First-principles data

the gas-phase dissociative electron attachment e⁻ + MoCl(CO)2 → MoCl(CO)⁻ + CO
functional: r2SCAN-D4//ωB97X-D3(BJ)
remark: not checked against measurements; a ground state's spin is unsure
thermochemical threshold Eth(0 K): 0.05 eV

the gas-phase dissociative electron attachment e⁻ + AsMe2(SMe) → AsMe(SMe) + CH3⁻
functional: PBE0-D3(BJ)//ωB97X-D3(BJ)
remark: not checked against measurements
thermochemical threshold Eth(0 K): 2.58 eV

gas-phase dissociative ionization e⁻ + 1-C4H8 → CH2CHCH2CH2 + H⁺ + 2 e⁻, parent molecule: 1-butene
functional: r2SCAN-D4//ωB97X-D3(BJ)
thermochemical threshold Eth(0 K): 17.68 eV

gas-phase ion-pair formation e⁻ + WOCl4(NCMe) → WOCl4⁻ + MeCN⁺ + e⁻, NCMe: acetonitrile
functional: PBE0-D3(BJ)//ωB97X-D3(BJ)
remark: not checked against measurements
thermochemical threshold Eth(0 K): 8.90 eV